Computed values

Formula  Symmetry  Functional  Result
chromium rhodium oxide CrRhO3  R3c  DFT-PBE  formation energy -1.31 eV/atom
lithium yttrium scandium silicide Li3YScSi3  P4/nmm  DFT-PBE  calculated band gap 0.00 eV
barium manganese fluoride Ba2MnF6  I4/mmm  DFT-HSE06  largest atomic moment 4.19 μB; magnetisation 0.00 T; lead of parallel spins over the best other order -27 meV per magnetic atom
europium gallium aluminum sulfide EuGaAlS4  Ama2  DFT-r2SCAN  formation energy -1.50 eV/atom
Ba8Sr5Au4Si2  Immm  DFT-PBE  magnetic moment 0.00 μB/atom
sodium holmium fluoride Na2Ho3F11  P1  DFT-r2SCAN  volume 13.5 Å³/atom
divanadium phosphide (V2P)  Pmmn  DFT-PBEsol  formation energy -0.84 eV/atom
K2SbCl6  P-1  DFT-r2SCAN  magnetic moment 0.00 μB/atom
Ra2MgTeO6  P63mc  DFT-r2SCAN  volume 14.8 Å³/atom
lithium rhodium oxide Li4RhO4  P42/mnm  DFT-r2SCAN  magnetic moment 0.33 μB/atom
cesium antimony bromide (Cs3Sb2Br9)  P-3m1  r²SCAN+rVV10  magnetic moment 0.00 μB/atom
silver manganese fluoride AgMnF3  Pnma  DFT-r2SCAN  density 5.47 g/cm³; energy above competing phases 67 meV/atom; cohesive energy 3.95 eV/atom